First-principles data

DFT (PBEsol) gives adsorbed atomic I on the (0001) surface of Ru (P63/mmc) (unreconstructed, with the B step (close-packed, with a triangular microfacet), on the vicinal (01-19) surface with terraces 10.5 Å wide on average, between A and B steps in turn, one I per 8.1 Å of step, with I at the step, bonded to 2 Ru of the step's edge, 2 Ru of the terrace and 1 Ru of the step's foot) a height relative to the unrelaxed step edge of 0.20 Å, a Δx from the unrelaxed step edge (+x towards the lower terrace) of 2.34 Å and a d_min(I-Ru) of 2.83 Å.